Computed values

## dehydrated amorphous SiO2 with strained, exposed Si sites and 1.4 free OH/nm², surface Si atom (bonded to 4 O, and to N of the adsorbate; 1.5 Å below the adsorbate-free surface's top heavy atom) beside intact adsorbed benzotriazole, adsorption density 0.69 nm⁻²
HSE06 ΔSCF on r2SCAN+rVV10 geometries results
remark: its lab check passed, but had no case like this; one small patch, and a learned potential made the glass; the surface is metastable, as it has a lower form
Si 2p3/2 binding energy (referenced to the vacuum level of the adsorbate-free surface, calibrated to one measured line): 109.31 eV
Si 2p3/2 core-level shift with respect to the substrate line: 0.46 eV

## silicon (100) surface in the 2×1 reconstruction with one chlorine atom bonded to each dimer atom, surface Si atom (bonded to Cl and 3 Si; 1.9 Å below the surface's top heavy atom; one of 8 alike)
HSE06 ΔSCF on r2SCAN+rVV10 geometries results
silicon 2p3/2 ionisation energy referred to the vacuum level and calibrated against one measured line: 105.94 eV
Si 2p3/2 core-level shift with respect to the substrate line: 0.87 eV